Calculated properties

- GaBP2 (P3m1), biaxially strained by +2% in the (0001) plane: PBEsol atomic volume 16.1 A^3/atom
- ordered K2Se0.5S0.5 (P4/mmm): LDA atomic volume 32.9 A^3/atom